Simulation summary

Formula & Symmetry & System & Functional & Remark & Result \\
\hline
Mg3Zn5O8 & P3m1 & P3m1 order with 38% unlike pairs & PBEsol & - & formation energy -1.92 eV/atom \\
GeO$_{2}$ & #180 & on the lattice of TiO2 & r²SCAN & doubtful & hole mass (harmonic mean over directions) 4.389 m_e \\
Ta$_{2}$NbCo$_{9}$ & #123 & -1.5% uniaxial strain along [110] & SevenNet-0 (machine-learned potential) & - & volume 12.0 Å³/atom \\
Zn3Ge2 & P4/mbm & at 12 GPa & rSCAN & - & density of states within about 0.2 eV of the Fermi level 0.315 states/eV per atom \\